First-principles data

bare (0001) surface of α-Al2O3, ordered monolayer of the amine C18H39N (R-NH2 → RNH2*, R = octadecyl), coverage 5.11 molecules nm⁻², 1 per surface cell / rev-vdW-DF2 (remark: this kind of calculation missed its lab check) / film thickness from the topmost atom of the uncoated substrate to the topmost atom of the monolayer, ignoring hydrogen: 21.9 Å
clean Ru(0001), ordered monolayer of the thiol C11H24OS (R-SH → RS* + ½ H2, R = 11-hydroxyundecyl), coverage 4.54 molecules nm⁻², 2 per surface cell / rev-vdW-DF2 (remark: this kind of calculation missed its lab check) / film thickness from the topmost atom of the uncoated substrate to the topmost atom of the monolayer, ignoring hydrogen: 13.8 Å
clean Cu(111), ordered monolayer of the thiol C6H6S (R-SH → RS* + ½ H2, R = phenyl), coverage 4.55 molecules nm⁻², 2 per surface cell / rev-vdW-DF2 (remark: this kind of calculation missed its lab check; without the metal adatoms that real thiolates bind) / film thickness from the topmost atom of the uncoated substrate to the topmost atom of the monolayer, ignoring hydrogen: 5.7 Å
pristine (111) face of Cu2O, ordered monolayer of the carboxylic acid C7H5F9O2 (R-COOH → RCOO* + H*, R = 1H,1H,2H,2H-perfluorohexyl, H* on a surface anion), coverage 3.23 molecules nm⁻², 1 per surface cell / rev-vdW-DF2 (remark: this kind of calculation missed its lab check; a non-stoichiometric surface may be more stable; protons moved, so the layer isn't quite the equation's product; includes a rearrangement of the surface) / film thickness from the topmost atom of the uncoated substrate to the topmost atom of the monolayer, ignoring hydrogen: 9.2 Å
clean Au(111), ordered monolayer of the carboxylic acid C19H38O2 (R-COOH → RCOO* + ½ H2, R = octadecyl), coverage 4.58 molecules nm⁻², 1 per surface cell / rev-vdW-DF2 (remark: this kind of calculation missed its lab check; without the herringbone reconstruction) / film thickness from the topmost atom of the uncoated substrate to the topmost atom of the monolayer, ignoring hydrogen: 21.1 Å
clean Mo(110), ordered monolayer of the phosphonic acid C8H19O3P (R-PO(OH)2 → RPO3* + H2, R = octyl), coverage 4.77 molecules nm⁻², 1 per surface cell / rev-vdW-DF2 (remark: this kind of calculation missed its lab check) / film thickness from the topmost atom of the uncoated substrate to the topmost atom of the monolayer, ignoring hydrogen: 11.4 Å
clean (101) facet of anatase-phase TiO2, ordered monolayer of the sulfonic acid C12H26O3S (R-SO3H → RSO3* + H*, R = dodecyl, H* on a surface anion), coverage 3.45 molecules nm⁻², 2 per surface cell / rev-vdW-DF2 (remark: this kind of calculation missed its lab check) / film thickness from the topmost atom of the uncoated substrate to the topmost atom of the monolayer, ignoring hydrogen: 12.1 Å
bare Ta(110), ordered monolayer of the phosphonic acid C6H7O3P (R-PO(OH)2 → RPO3H* + ½ H2, R = phenyl), 5.21 molecules per nm², 2 per cell / rev-vdW-DF2 (remark: this kind of calculation missed its lab check; a proton has passed between the heads, so the equation gives their average form) / film thickness from the topmost atom of the uncoated substrate to the topmost atom of the monolayer, ignoring hydrogen: 7.4 Å